Calculated properties

Task: estimate the anisotropic Eliashberg theory in PBEsol, with spin-orbit coupling result for NiAs-type ScTe.
Answer: Tc within anisotropic Migdal-Eliashberg theory (SOC included) 0.1 K

Task: estimate the anisotropic Eliashberg theory in PBEsol, with spin-orbit coupling result for Bi2ZnZr6 in P-62m, hexagonal.
Answer: Tc within anisotropic Migdal-Eliashberg theory (SOC included) 0.0 K

Task: estimate the anisotropic Eliashberg theory in PBEsol, with spin-orbit coupling result for Bi2ReZr6 in P-62m, hexagonal.
Answer: Tc within anisotropic Migdal-Eliashberg theory (SOC included) 5.2 K

Task: estimate the anisotropic Eliashberg theory in PBEsol, with spin-orbit coupling result for Ga4Ir4Sr3 in I-43m, cubic.
Answer: Tc within anisotropic Migdal-Eliashberg theory (SOC included) 1.0 K